Simulation summary

With r2SCAN with HSE06 band edges, we obtain for the GaAs(001)–Cu2Sb interface (remark: this method failed its lab check) an electron barrier of 0.75 eV and a hole barrier of 0.48 eV.
With r2SCAN with HSE06 band edges, we obtain for the AlAs(001)–WGe2 interface (remark: this method failed a lab check: a barrier's change between two contacts on one III–V crystal; this method failed a lab check: a barrier's change between two nitrides or other such compounds on Si or Ge) an electron barrier of 0.94 eV and a hole barrier of 1.06 eV.
Calculations on the BP(001)–Ta2B interface with r2SCAN with HSE06 band edges (remark: this method failed its lab check) yield an electron barrier of 1.02 eV and a hole barrier of 0.93 eV.
With r2SCAN+rVV10 with HSE06 band edges, we obtain for the Mo(110)/β-gallia-structured Al2O3(100) interface an electron barrier of 2.18 eV.